Relaxed structures from a DFT study of these cases, among others:
- a bilayer of BiTeI (Te-Bi-I from the bottom) in AbC AbC stacking; sites lettered from the bottom, anions in capitals
- a bilayer of BiTeI (Te-Bi-I from the bottom) in AbC BcA stacking; sites lettered from the bottom, anions in capitals
- a bilayer of BiTeI (Te-Bi-I from the bottom) midway between AbC AbC and AbC BcA stacking; sites lettered from the bottom, anions in capitals
- a bilayer of BiTeI (Te-Bi-I from the bottom) in AbC CaB stacking; sites lettered from the bottom, anions in capitals
- a bilayer of BiTeI (Te-Bi-I from the bottom) sliding from AbC AbC to AbC BcA stacking; sites lettered from the bottom, anions in capitals
- a bilayer of BiTeI (Te-Bi-I from the bottom) with its upper layer shifted 1/6 of the cell's long diagonal from AbC CaB stacking; sites lettered from the bottom, anions in capitals
- a bilayer of BiTeI (Te-Bi-I from the bottom) with its upper layer shifted 5/12 of the cell's long diagonal from AbC CaB stacking; sites lettered from the bottom, anions in capitals
- a bilayer of BiTeI (Te-Bi-I from the bottom) with its upper layer shifted 7/12 of the cell's long diagonal from AbC CaB stacking; sites lettered from the bottom, anions in capitals

They can include metastable forms, forms that only their symmetry keeps from distorting, and reference structures, such as a clean host or a free molecule. Many lattices were held, and may come from another functional.

A free-standing sheet (1 Bi, 1 I and 1 Te atoms), relaxed in r2SCAN+rVV10 with the lattice free:
3
Lattice="3.7691 -2.1761 0 3.7691 2.1761 0 0 0 18" pbc="T T F"
Te 0 0 7.104
Bi 2.513 0 8.818
I 5.025 0 10.896

A free-standing sheet (2 Bi, 2 I and 2 Te atoms), relaxed in r2SCAN+rVV10:
6
Lattice="3.7691 -2.1761 0 3.7691 2.1761 0 0 0 25" pbc="T T F"
Te 0 0 6.667
Bi 2.513 0 8.381
I 5.025 0 10.465
Te 5.025 0 14.537
Bi 0 0 16.254
I 2.513 0 18.332

A free-standing sheet (2 Bi, 2 I and 2 Te atoms), relaxed in r2SCAN+rVV10 with the layers' lateral shift held:
6
Lattice="3.7691 -2.1761 0 3.7691 2.1761 0 0 0 25" pbc="T T F"
Te 0.004 0 6.819
Bi 2.527 0 8.532
I 5.007 0 10.616
Te 6.287 0 14.386
Bi 1.252 0 16.103
I 3.769 0 18.181

A free-standing sheet (2 Bi, 2 I and 2 Te atoms), relaxed in r2SCAN+rVV10:
6
Lattice="3.7691 -2.1761 0 3.7691 2.1761 0 0 0 25" pbc="T T F"
Te 0 0 7.06
Bi 2.513 0 8.772
I 5.025 0 10.855
Te 0 0 14.145
Bi 2.513 0 15.862
I 5.025 0 17.941

A free-standing sheet (2 Bi, 2 I and 2 Te atoms), relaxed in r2SCAN+rVV10 with the layers' lateral shift held:
6
Lattice="3.7691 -2.1761 0 3.7691 2.1761 0 0 0 25" pbc="T T F"
Te 7.536 0 7.015
Bi 2.502 0 8.728
I 5.038 0 10.81
Te 0.625 0 14.19
Bi 3.146 0 15.907
I 5.651 0 17.986

A free-standing sheet (2 Bi, 2 I and 2 Te atoms), relaxed in r2SCAN+rVV10 with the layers' lateral shift held:
6
Lattice="3.7691 -2.1761 0 3.7691 2.1761 0 0 0 25" pbc="T T F"
Te 0 0 6.973
Bi 2.508 0 8.686
I 5.03 0 10.769
Te 1.256 0 14.232
Bi 3.773 0 15.949
I 6.278 0 18.028

A free-standing sheet (2 Bi, 2 I and 2 Te atoms), relaxed in r2SCAN+rVV10 with the layers' lateral shift held:
6
Lattice="3.7691 -2.1761 0 3.7691 2.1761 0 0 0 25" pbc="T T F"
Te 0.002 0 6.989
Bi 2.513 0 8.703
I 5.022 0 10.785
Te 1.886 0 14.215
Bi 4.399 0 15.933
I 6.907 0 18.012

A free-standing sheet (2 Bi, 2 I and 2 Te atoms), relaxed in r2SCAN+rVV10:
6
Lattice="3.7691 -2.1761 0 3.7691 2.1761 0 0 0 25" pbc="T T F"
Te 0 0 7.023
Bi 2.513 0 8.737
I 5.025 0 10.819
Te 2.513 0 14.181
Bi 5.025 0 15.898
I 0 0 17.977

A free-standing sheet (2 Bi, 2 I and 2 Te atoms), relaxed in r2SCAN+rVV10 with the layers' lateral shift held:
6
Lattice="3.7691 -2.1761 0 3.7691 2.1761 0 0 0 25" pbc="T T F"
Te 7.534 0 6.814
Bi 2.502 0 8.528
I 5.041 0 10.611
Te 3.764 0 14.39
Bi 6.284 0 16.107
I 1.259 0 18.186

A free-standing sheet (1 Bi, 1 I and 1 Te atoms), relaxed in r2SCAN+rVV10:
3
Lattice="3.7691 -2.1761 0 3.7691 2.1761 0 0 0 25" pbc="T T F"
Te 0 0 10.604
Bi 2.513 0 12.318
I 5.025 0 14.396

A free-standing sheet (1 Bi, 1 I and 1 Te atoms), relaxed in rev-vdW-DF2 with the lattice free:
3
Lattice="3.7705 -2.1769 0 3.7705 2.1769 0 0 0 18" pbc="T T F"
Te 0 0 7.086
Bi 2.514 0 8.822
I 5.027 0 10.91

A free-standing sheet (2 Bi, 2 I and 2 Te atoms), relaxed in rev-vdW-DF2:
6
Lattice="3.7705 -2.1769 0 3.7705 2.1769 0 0 0 25" pbc="T T F"
Te 0 0 6.683
Bi 2.514 0 8.417
I 5.027 0 10.514
Te 5.027 0 14.489
Bi 0 0 16.228
I 2.514 0 18.317

A free-standing sheet (2 Bi, 2 I and 2 Te atoms), relaxed in rev-vdW-DF2 with the layers' lateral shift held:
6
Lattice="3.7705 -2.1769 0 3.7705 2.1769 0 0 0 25" pbc="T T F"
Te 0.004 0 6.835
Bi 2.528 0 8.569
I 5.008 0 10.666
Te 6.289 0 14.337
Bi 1.252 0 16.076
I 3.77 0 18.165

A free-standing sheet (2 Bi, 2 I and 2 Te atoms), relaxed in rev-vdW-DF2:
6
Lattice="3.7705 -2.1769 0 3.7705 2.1769 0 0 0 25" pbc="T T F"
Te 0 0 7.091
Bi 2.514 0 8.824
I 5.027 0 10.92
Te 0 0 14.081
Bi 2.514 0 15.821
I 5.027 0 17.91

A free-standing sheet (2 Bi, 2 I and 2 Te atoms), relaxed in rev-vdW-DF2 with the layers' lateral shift held:
6
Lattice="3.7705 -2.1769 0 3.7705 2.1769 0 0 0 25" pbc="T T F"
Te 7.538 0 7.04
Bi 2.501 0 8.773
I 5.042 0 10.87
Te 0.625 0 14.132
Bi 3.148 0 15.871
I 5.653 0 17.961

A free-standing sheet (2 Bi, 2 I and 2 Te atoms), relaxed in rev-vdW-DF2 with the layers' lateral shift held:
6
Lattice="3.7705 -2.1769 0 3.7705 2.1769 0 0 0 25" pbc="T T F"
Te 0 0 6.992
Bi 2.507 0 8.726
I 5.034 0 10.822
Te 1.256 0 14.18
Bi 3.775 0 15.919
I 6.28 0 18.008

A free-standing sheet (2 Bi, 2 I and 2 Te atoms), relaxed in rev-vdW-DF2 with the layers' lateral shift held:
6
Lattice="3.7705 -2.1769 0 3.7705 2.1769 0 0 0 25" pbc="T T F"
Te 0.002 0 7.005
Bi 2.514 0 8.739
I 5.025 0 10.835
Te 1.887 0 14.166
Bi 4.4 0 15.906
I 6.909 0 17.995

A free-standing sheet (2 Bi, 2 I and 2 Te atoms), relaxed in rev-vdW-DF2:
6
Lattice="3.7705 -2.1769 0 3.7705 2.1769 0 0 0 25" pbc="T T F"
Te 0 0 7.039
Bi 2.514 0 8.773
I 5.027 0 10.869
Te 2.514 0 14.132
Bi 5.027 0 15.872
I 0 0 17.961

A free-standing sheet (2 Bi, 2 I and 2 Te atoms), relaxed in rev-vdW-DF2 with the layers' lateral shift held:
6
Lattice="3.7705 -2.1769 0 3.7705 2.1769 0 0 0 25" pbc="T T F"
Te 7.536 0 6.829
Bi 2.504 0 8.563
I 5.042 0 10.66
Te 3.766 0 14.343
Bi 6.286 0 16.082
I 1.26 0 18.171

A free-standing sheet (1 Bi, 1 I and 1 Te atoms), relaxed in rev-vdW-DF2:
3
Lattice="3.7705 -2.1769 0 3.7705 2.1769 0 0 0 25" pbc="T T F"
Te 0 0 10.588
Bi 2.514 0 12.323
I 5.027 0 14.412

A free-standing sheet (1 Bi, 1 I and 1 Te atoms), relaxed in optB86b-vdW with the lattice free:
3
Lattice="3.7591 -2.1703 0 3.7591 2.1703 0 0 0 18" pbc="T T F"
Te 0 0 7.084
Bi 2.506 0 8.822
I 5.012 0 10.912

A free-standing sheet (2 Bi, 2 I and 2 Te atoms), relaxed in optB86b-vdW:
6
Lattice="3.7591 -2.1703 0 3.7591 2.1703 0 0 0 25" pbc="T T F"
Te 0 0 6.681
Bi 2.506 0 8.418
I 5.012 0 10.516
Te 5.012 0 14.486
Bi 0 0 16.229
I 2.506 0 18.319

A free-standing sheet (2 Bi, 2 I and 2 Te atoms), relaxed in optB86b-vdW with the layers' lateral shift held:
6
Lattice="3.7591 -2.1703 0 3.7591 2.1703 0 0 0 25" pbc="T T F"
Te 0.005 0 6.833
Bi 2.521 0 8.57
I 4.993 0 10.669
Te 6.271 0 14.334
Bi 1.249 0 16.076
I 3.758 0 18.166

A free-standing sheet (2 Bi, 2 I and 2 Te atoms), relaxed in optB86b-vdW:
6
Lattice="3.7591 -2.1703 0 3.7591 2.1703 0 0 0 25" pbc="T T F"
Te 0 0 7.084
Bi 2.506 0 8.82
I 5.012 0 10.918
Te 0 0 14.083
Bi 2.506 0 15.826
I 5.012 0 17.917

A free-standing sheet (2 Bi, 2 I and 2 Te atoms), relaxed in optB86b-vdW with the layers' lateral shift held:
6
Lattice="3.7591 -2.1703 0 3.7591 2.1703 0 0 0 25" pbc="T T F"
Te 7.516 0 7.035
Bi 2.494 0 8.771
I 5.027 0 10.87
Te 0.623 0 14.132
Bi 3.138 0 15.875
I 5.636 0 17.966

A free-standing sheet (2 Bi, 2 I and 2 Te atoms), relaxed in optB86b-vdW with the layers' lateral shift held:
6
Lattice="3.7591 -2.1703 0 3.7591 2.1703 0 0 0 25" pbc="T T F"
Te 0 0 6.988
Bi 2.5 0 8.725
I 5.019 0 10.823
Te 1.252 0 14.179
Bi 3.763 0 15.922
I 6.261 0 18.012

A free-standing sheet (2 Bi, 2 I and 2 Te atoms), relaxed in optB86b-vdW with the layers' lateral shift held:
6
Lattice="3.7591 -2.1703 0 3.7591 2.1703 0 0 0 25" pbc="T T F"
Te 0.002 0 7.002
Bi 2.506 0 8.739
I 5.009 0 10.836
Te 1.882 0 14.165
Bi 4.387 0 15.908
I 6.888 0 17.999

A free-standing sheet (2 Bi, 2 I and 2 Te atoms), relaxed in optB86b-vdW:
6
Lattice="3.7591 -2.1703 0 3.7591 2.1703 0 0 0 25" pbc="T T F"
Te 0 0 7.035
Bi 2.506 0 8.773
I 5.012 0 10.87
Te 2.506 0 14.131
Bi 5.012 0 15.874
I 0 0 17.965

A free-standing sheet (2 Bi, 2 I and 2 Te atoms), relaxed in optB86b-vdW with the layers' lateral shift held:
6
Lattice="3.7591 -2.1703 0 3.7591 2.1703 0 0 0 25" pbc="T T F"
Te 7.513 0 6.827
Bi 2.496 0 8.565
I 5.028 0 10.663
Te 3.754 0 14.339
Bi 6.267 0 16.082
I 1.256 0 18.172

A free-standing sheet (1 Bi, 1 I and 1 Te atoms), relaxed in optB86b-vdW:
3
Lattice="3.7591 -2.1703 0 3.7591 2.1703 0 0 0 25" pbc="T T F"
Te 0 0 10.586
Bi 2.506 0 12.324
I 5.012 0 14.414

A free-standing sheet (1 Bi, 1 I and 1 Te atoms), relaxed in LDA with the lattice free:
3
Lattice="3.7077 -2.1406 0 3.7077 2.1406 0 0 0 18" pbc="T T F"
Te 0 0 7.115
Bi 2.472 0 8.829
I 4.944 0 10.873

A free-standing sheet (2 Bi, 2 I and 2 Te atoms), relaxed in LDA:
6
Lattice="3.7077 -2.1406 0 3.7077 2.1406 0 0 0 25" pbc="T T F"
Te 0 0 6.815
Bi 2.472 0 8.528
I 4.944 0 10.584
Te 4.944 0 14.419
Bi 0 0 16.14
I 2.472 0 18.184

A free-standing sheet (2 Bi, 2 I and 2 Te atoms), relaxed in LDA with the layers' lateral shift held:
6
Lattice="3.7077 -2.1406 0 3.7077 2.1406 0 0 0 25" pbc="T T F"
Te 0.003 0 6.963
Bi 2.485 0 8.676
I 4.928 0 10.733
Te 6.183 0 14.271
Bi 1.231 0 15.992
I 3.709 0 18.037

A free-standing sheet (2 Bi, 2 I and 2 Te atoms), relaxed in LDA:
6
Lattice="3.7077 -2.1406 0 3.7077 2.1406 0 0 0 25" pbc="T T F"
Te 0 0 7.245
Bi 2.472 0 8.957
I 4.944 0 11.017
Te 0 0 13.986
Bi 2.472 0 15.71
I 4.944 0 17.756

A free-standing sheet (2 Bi, 2 I and 2 Te atoms), relaxed in LDA with the layers' lateral shift held:
6
Lattice="3.7077 -2.1406 0 3.7077 2.1406 0 0 0 25" pbc="T T F"
Te 7.413 0 7.188
Bi 2.457 0 8.9
I 4.96 0 10.96
Te 0.615 0 14.043
Bi 3.097 0 15.767
I 5.558 0 17.813

A free-standing sheet (2 Bi, 2 I and 2 Te atoms), relaxed in LDA with the layers' lateral shift held:
6
Lattice="3.7077 -2.1406 0 3.7077 2.1406 0 0 0 25" pbc="T T F"
Te 0 0 7.133
Bi 2.464 0 8.845
I 4.951 0 10.904
Te 1.235 0 14.099
Bi 3.713 0 15.822
I 6.175 0 17.867

A free-standing sheet (2 Bi, 2 I and 2 Te atoms), relaxed in LDA with the layers' lateral shift held:
6
Lattice="3.7077 -2.1406 0 3.7077 2.1406 0 0 0 25" pbc="T T F"
Te 0.002 0 7.145
Bi 2.471 0 8.858
I 4.942 0 10.916
Te 1.855 0 14.086
Bi 4.328 0 15.809
I 6.794 0 17.855

A free-standing sheet (2 Bi, 2 I and 2 Te atoms), relaxed in LDA:
6
Lattice="3.7077 -2.1406 0 3.7077 2.1406 0 0 0 25" pbc="T T F"
Te 0 0 7.18
Bi 2.472 0 8.893
I 4.944 0 10.951
Te 2.472 0 14.051
Bi 4.944 0 15.775
I 0 0 17.82

A free-standing sheet (2 Bi, 2 I and 2 Te atoms), relaxed in LDA with the layers' lateral shift held:
6
Lattice="3.7077 -2.1406 0 3.7077 2.1406 0 0 0 25" pbc="T T F"
Te 7.412 0 6.955
Bi 2.465 0 8.668
I 4.954 0 10.725
Te 3.705 0 14.278
Bi 6.181 0 16
I 1.237 0 18.045

A free-standing sheet (1 Bi, 1 I and 1 Te atoms), relaxed in LDA:
3
Lattice="3.7077 -2.1406 0 3.7077 2.1406 0 0 0 25" pbc="T T F"
Te 0 0 10.621
Bi 2.472 0 12.335
I 4.944 0 14.379

A free-standing sheet (2 Bi, 2 I and 2 Te atoms), relaxed in r2SCAN+rVV10 with the layers' lateral shift held:
6
Lattice="3.7691 -2.1761 0 3.7691 2.1761 0 0 0 25" pbc="T T F"
Te 3.769 2.171 6.901
Bi 2.508 -0.013 8.615
I 5.03 0.017 10.698
Te 1.256 0.539 14.303
Bi 3.772 0.547 16.02
I 6.279 0.546 18.098
